First-principles data

DFT (PBEsol) predicts that triclinic CuBiW2O8 [P1] has a softest optical mode frequency at q = 0 (negative if unstable) of 23.41 cm⁻¹, an average electronic part of the relative permittivity of 6.679 and a long-wavelength refractive index n_∞ averaged over polarisation directions of 2.584.